{"compound": "bare W(110)", "system": "reaction HfCl4 → HfCl3* + Cl* at a full inhibitor layer of butylamine (bound by BuNH2 → C4H10N* + ½ H2; 6.1 per nm²), 1.48 nm² cell", "method": "rev-vdW-DF2//r²SCAN+rVV10", "remark": "not checked against measurements; a higher saddle may lie on the way; from a constrained structure, not a true saddle; the top may be a constrained point on the way into the layer", "energy of the transition state with respect to the separated reactants [eV]": 3.13, "change in transition-state energy due to the inhibitor (inhibited − uninhibited, most favorable site on each) [eV]": 5.75}
{"compound": "amorphous SiO2 with 4.1 OH per nm²", "system": "reaction SiMe3(NHSiMe3) → hmds* + H* (by N-H scission, opening one of the surface's Si-O bonds; SiMe3(NHSiMe3) = hexamethyldisilazane), 1.45 nm² cell", "method": "rev-vdW-DF2//r²SCAN+rVV10", "remark": "r2SCAN+rVV10 missed its lab check on barriers; one patch of a glass that a learned potential made; the slab has a lower form", "energy of the transition state with respect to the separated reactants [eV]": 0.12}
{"compound": "OH-terminated amorphous Al2O3 (7.2 OH nm⁻²)", "system": "reaction [CH3O3S]* + MoO2Cl2 → Cl* + [CH3O3S]MoO2Cl at a full inhibitor layer of methanesulfonic acid (bound by MeSO3H + OH* → CH3SO3* + H2O; 3.6 per nm²), less one molecule per cell,, slab cell with a surface area of 1.11 nm²", "method": "HSE06-D3(BJ)//r²SCAN+rVV10", "remark": "not checked against measurements; one patch of a glass that a learned potential made; the slab has a lower form", "energy of the transition state with respect to the separated reactants [eV]": 0.44, "activation energy from the adsorbed state [eV]": 1.80, "E(adsorbed products) − E(separated reactants) [eV]": -0.84, "overall reaction energy, separated reactants to separated products [eV]": 0.85}
{"compound": "bare Pt(111)", "system": "reaction MoO2Cl2 → MoO2Cl* + Cl* at a full inhibitor layer of aniline (bound by aniline → aniline*; 1.8 per nm²), 1.67 nm² cell", "method": "rev-vdW-DF2//r²SCAN+rVV10", "remark": "not checked against measurements; an unconfirmed saddle", "energy of the transition state with respect to the separated reactants [eV]": -1.22, "change in transition-state energy due to the inhibitor (inhibited − uninhibited, most favorable site on each) [eV]": -0.13}